First-principles data

Formula & Symmetry & Case & Theory & Transverse speed of sound in a polycrystal [km/s] & Elastic Debye temperature [K] \\
\hline
TlAuCdS2 & P2/c & on the lattice of TlAgCdS2 & DFT-PBEsol & 0.932 & 107.6 \\
ordered Hf$_{0.75}$Zr$_{0.25}$Sb$_{0.5}$As$_{0.5}$ & P-3m1, #164 & P-3m1-ordered, unlike-pair fraction 20% & PET-MAD-S 1.6 (machine-learned potential) & 2.499 & 296.2 \\
AgZnAlSe3 & Cm & Cm order with 57% unlike pairs & PET-OMAD-S (machine-learned potential) & 1.991 & 232.2 \\
ordered MgPbP$_{1.5}$As$_{0.5}$ & C2, #5 & - & DFT-r2SCAN & 2.225 & 246.3 \\
Ag$_{3}$AuZn & P1, #1 & - & PET-MAD-S 1.6 (machine-learned potential) & 1.422 & 186.6 \\
MgMnRu4Ga2 & Immm & - & PET-OMat-S (machine-learned potential) & 3.016 & 416.1 \\
MnFe5CoGe & P2/m & P2/m order with 32% unlike pairs & SevenNet-0 (machine-learned potential) & 2.159 & 319.1 \\
NpCs$_{2}$Cl$_{6}$ & Fm-3m, #225 & - & DFT-PBEsol & 1.080 & 112.8 \\
Sr2AuAsO6 & C2/m & - & DFT-PBEsol & 2.489 & 352.6 \\
ordered Ga$_{0.2}$Al$_{0.8}$Sb$_{0.4}$As$_{0.6}$ & I-4m2, #119 & - & SG4 & 2.805 & 318.0 \\
ordered AlP$_{0.625}$As$_{0.375}$ & Amm2, #38 & at the lattice parameters of Al$_{8}$P$_{5}$Sb$_{3}$ & DFT-r2SCAN & 4.183 & 478.3 \\
CuMn$_{4}$C$_{2}$As & P-6m2, #187 & at the lattice parameters of Mn$_{4}$AuC$_{2}$As & DFT-r2SCAN & 2.864 & 416.4 \\
CuHf$_{3}$ & P4/mmm, #123 & - & DFT-PBEsol & 2.013 & 251.8 \\
GdPdSn & P-62m & - & DFT-r2SCAN & 2.234 & 264.6 \\
AgCuHgSnSe4 & Aem2 & - & SevenNet-0 (machine-learned potential) & 1.141 & 127.5 \\
In$_{2}$PdRh & P4/mmm, #123 & P4/mmm starting geometry (form 2) & DFT-HSE06 & 1.991 & 260.2 \\